Computed values

NbSi<sub>2</sub> (space group P6<sub>2</sub>22), substitutional Y on the Nb site, chemical-potential range limited by precipitation of the pure elements or by vacancies forming spontaneously, without other compounds as competing phases by RPBE on r²SCAN geometries (remark: not checked against measurements) → heat of solution of bulk yttrium at the Nb-rich limit 1.70 eV, heat of solution of bulk yttrium at the Si-rich limit 0.12 eV
clean TiN(100), ordered monolayer of the thiol C12H23F3S (R-SH → RS* + ½ H2, R = 12,12,12-trifluorododecyl) by optB88-vdW on rev-vdW-DF2 geometries (remark: this kind of calculation missed its lab check) → coverage Γ of lowest E per molecule (tested at 3.2, 3.74 and 4.48) 4.48 molecules/nm²
amorphous InGaZnO4 with 6.9 OH per nm², band of the bend of OH bonded to Ga and In (mixed with the bend of OH bonded to two Zn; the lower in wavenumber of 2 such; one mode per cell) at the reacting site before the step O-H* + HfCl4 → O-HfCl3* + HCl, 1.2 nm² cell by r²SCAN+rVV10 (remark: not checked against measurements; one small patch, and a learned potential made the glass) → IR band intensity per simulation cell (electric field along the surface normal) 2.2 km/mol
wurtzite BeO (space group P6<sub>3</sub>mc), In–vacancy complex (In<sub>Be</sub>–V<sub>Be</sub>), ground-state configuration along the migration path by HSE06 (remark: a rival form or path lies close; not checked against measurements) → lowest of the three principal elastic dipole components, charge -1, Fermi level pinned to the VBM (positive = lattice dilation) 12.0 eV, second-largest principal value of the elastic dipole tensor P<sub>ij</sub> at q = -1 with the Fermi level at the valence band edge (positive sign for expansion) 22.6 eV, most positive principal value of the elastic dipole tensor for charge state -1, Fermi level pinned at the VBM (positive for an expansive defect) 32.9 eV
BN (space group F-43m), C–Mg complex (C<sub>N</sub>–Mg<sub>B</sub>), charge +1, spin 1/2, about C1 symmetry, nucleus: C with 3 B at 1.52 to 1.61 Å, 1 N at 1.56 Å and 1 Mg at 1.92 Å, part of the defect, 3.23 Å from the atom with the most spin by HSE06 (remark: probably depends on the cell's size) → ¹³C hyperfine tensor eigenvalue with the smallest absolute value -2.73 MHz, ¹³C hyperfine tensor eigenvalue with the second-largest absolute value -3.21 MHz, largest-magnitude principal value of the ¹³C hyperfine tensor 4.58 MHz, core spin-polarisation contribution to the ¹³C Fermi contact term -2.86 MHz
one additional Ir atom in an amorphous SiO<sub>2</sub> network carrying one OH group per six Si atoms, mean over the most stable site of each cell by HSE06 on r²SCAN geometries (remark: not checked against measurements; the glass is a bond-switching model) → (3+/2+) triple donor level above the valence band 0.27 eV, (2+/+) double donor level above the valence band 2.16 eV, (+/0) donor level above the valence band 3.37 eV, (0/-) acceptor level above the valence band 4.75 eV
diamond-cubic Ge (space group Fd-3m), Si on Ge's site next to interstitial H, at the measured lattice, charge 0, spin 1/2, about C3v symmetry, nucleus: Ge with 4 Ge at 2.43 to 2.45 Å, 3.71 Å from the atom with the most spin, mean of 3 alike by r²SCAN on HSE06 geometries (remark: this charge is never the stable one; probably depends on the cell's size) → Voronoi atomic spin population ρ 0.013 electrons
Zr in place of one Al atom in the top plane of the Al(111) surface by RPBE on rescaled rev-vdW-DF2 geometries (remark: the same calculation in rev-vdW-DF2 missed its lab check on pure metals) → substitution energy of Zr for Al relative to bulk Zr and bulk Al -0.89 eV, seg. energy (ref. like site at depth 4.7 Å, negative favors this site) 0.42 eV
monoclinic ZrO2 (space group P21/c), F on O's site next to interstitial F, charge -1, spin 1/2, on the O site with 3 Zr at a mean 2.09 Å, about C1 symmetry, nucleus: Zr with 7 O at 2.07 to 2.32 Å, 3.37 Å from the atom with the most spin by HSE06 (remark: hardly checked against measurements for such a metal; much of the isotropic part may be the PAW potential's error; the isotropic part is numerically unsure by about 3 MHz; the orbital term is left out, and may be large; the isotropic part lacks core polarization) → ⁹¹Zr hyperfine interaction tensor eigenvalue closest to zero 11.6 MHz, ⁹¹Zr principal hyperfine coupling constant of intermediate magnitude 15.7 MHz, largest-magnitude principal value of the ⁹¹Zr hyperfine tensor 20.4 MHz
structurally distorted (100)-oriented cubic TaN with a bare surface, C atom (bonded to 3 H and C) of intact adsorbed BuSH, adsorbate coverage of 0.65 per nm² by RPBE ΔSCF on r²SCAN+rVV10 geometries (remark: not checked against measurements; the thin slab distorts; the surface is metastable, as it has a lower form; the slab is probably too thin, so it may be 0.4 eV off; the hole is probably overscreened in this small cell) → core-level C 1s binding-energy shift (relative to C bonded to 3 H and C in gaseous BuSH, after adding the adsorbate-free surface's work function) -1.55 eV
low quartz (SiO<sub>2</sub>), Mg–vacancy complex (Mg<sub>Si</sub>–V<sub>O</sub>), net spin moment: 0 μB for charge +2, 1 μB for charge +1, metastable defect configuration for charge +1 by HSE06 (remark: it has rearranged away from the named sites; an unsure charge correction) → (2+/+) double donor level above the valence band 1.82 eV, (2+/+) double donor level below the conduction band 6.00 eV
Si-Si bond-breaking attack of OH⁻(aq) on the Si(SiH<sub>3</sub>)(OH)<sub>2</sub>-SiH<sub>3</sub> cluster model of silicon, 1 M etchant, 2 more waters treated explicitly, associative channel by LC-ωPBE-D3(BJ)/SMD//B3LYP-D4 (remark: this method missed its lab check) → free energy of the product complex with respect to the isolated reactants at 25 °C -121.7 kJ/mol